{"compound": "Ni₄FeO₅", "space_group": "C2/m, monoclinic", "method": "r2SCAN linear response", "width of the magnon spectrum calculated by linear response [meV]": 168, "Curie-Weiss temperature from linear response [K]": -263, "linear-response magnon speed [km/s]": 39.3, "T_N^MFA (linear response) [K]": 581}
{"compound": "LiV₂F₆", "space_group": "P3̄1c, trigonal", "system": "transition: Curie", "method": "r2SCAN linear response", "width of the magnon spectrum calculated by linear response [meV]": 83, "spin wave stiffness coefficient calculated by the linear-response method [meV Å²]": 90}
{"compound": "Sr₂NiH₂O₂", "space_group": "I4/mmm, tetragonal", "method": "r2SCAN linear response", "width of the magnon spectrum calculated by linear response [meV]": 552, "Curie-Weiss temperature from linear response [K]": -1032, "linear-response magnon speed [km/s]": 209.6, "T_N^MFA (linear response) [K]": 1191}
{"compound": "NiThO₃", "space_group": "Pm3̄m, cubic", "method": "r2SCAN linear response", "width of the magnon spectrum calculated by linear response [meV]": 344, "Curie-Weiss temperature from linear response [K]": -1002, "linear-response magnon speed [km/s]": 115.9}
{"compound": "ordered W₀.₅Mo₀.₅Cl₃", "space_group": "P312, trigonal", "method": "r2SCAN linear response", "width of the magnon spectrum calculated by linear response [meV]": 96, "Curie-Weiss temperature from linear response [K]": -489, "linear-response magnon speed [km/s]": 36.8}
{"compound": "Sr2CuO3", "space_group": "Immm", "method": "r2SCAN linear response", "width of the magnon spectrum calculated by linear response [meV]": 502, "Curie-Weiss temperature from linear response [K]": -323, "linear-response magnon speed [km/s]": 286.2}
{"compound": "K₂CoPtF₆", "space_group": "P4/m, tetragonal", "method": "r2SCAN linear response", "width of the magnon spectrum calculated by linear response [meV]": 243, "Curie-Weiss temperature from linear response [K]": -430, "linear-response magnon speed [km/s]": 41.3}
{"compound": "PbOs2O6", "space_group": "R32", "method": "r2SCAN linear response", "width of the magnon spectrum calculated by linear response [meV]": 277, "Curie-Weiss temperature from linear response [K]": -637, "linear-response magnon speed [km/s]": 89.9}
{"compound": "K2MnCl5", "space_group": "P4/mmm", "method": "r2SCAN linear response", "width of the magnon spectrum calculated by linear response [meV]": 38, "Curie-Weiss temperature from linear response [K]": -262, "linear-response magnon speed [km/s]": 27.9}
{"compound": "PbBiCuFe₂Se₆", "space_group": "Cm, monoclinic", "method": "r2SCAN linear response", "width of the magnon spectrum calculated by linear response [meV]": 134, "Curie-Weiss temperature from linear response [K]": -935, "linear-response magnon speed [km/s]": 58.3}
{"compound": "Ruddlesden-Popper Sr₂FeO₄", "system": "transition: Curie", "method": "r2SCAN linear response", "width of the magnon spectrum calculated by linear response [meV]": 313}
{"compound": "SrSmFeO₄", "space_group": "I4mm, tetragonal", "method": "r2SCAN linear response", "width of the magnon spectrum calculated by linear response [meV]": 104, "Curie-Weiss temperature from linear response [K]": -818, "linear-response magnon speed [km/s]": 43.0}